{"compound": "amorphous oxide of In and Zn in the atomic ratio 1:2", "system": "Zn atom (bonded to 5 O; to 4 O without the defect; 2.72 Å from the defect) at interstitial H (charge -1; as a hydroxyl; nearest metals Zn at 2.4 Å, In at 2.5 Å, Zn at 2.6 Å, In at 2.7 Å and Zn at 2.7 Å)", "method": "HSE06 on r2SCAN geometries", "remark": "such values missed their lab check; a learned potential made the glass; it may ionize in a larger cell; metals trap two of the electrons, and in HSE06 such forms are almost never as stable as charge +1", "⁶⁷Zn NQCC (C_Q) [MHz]": 25.8}
{"compound": "amorphous oxide of In and Zn in the atomic ratio 1:5", "system": "Zn atom (bonded to 3 O and 1 H; to 4 O without the defect; 1.89 Å from the defect) at an O vacancy holding one H (charge +1; as H on metal; the missing O was bonded to 4 Zn; nearest metals Zn at 1.9 Å, Zn at 1.9 Å, Zn at 2.1 Å, Zn at 2.6 Å and Zn at 3.2 Å)", "method": "r²SCAN", "remark": "such values missed their lab check; a learned potential made the glass", "⁶⁷Zn NQCC (C_Q) [MHz]": 26.1, "quadrupolar asymmetry": 0.58}
{"compound": "amorphous oxide of Ga and Zn in the atomic ratio 1:5", "system": "Zn atom (bonded to 4 O; 2.97 Å from the defect) at interstitial H (charge -1; as H on metal; nearest metals Zn at 1.6 Å, Zn at 1.7 Å, Zn at 2.7 Å, Zn at 2.9 Å and Zn at 3.0 Å)", "method": "r²SCAN", "remark": "such values missed their lab check; a learned potential made the glass; usually not the lowest form at this charge; includes a lasting rearrangement of the glass", "⁶⁷Zn NQCC (C_Q) [MHz]": -15.8, "quadrupolar asymmetry": 0.88}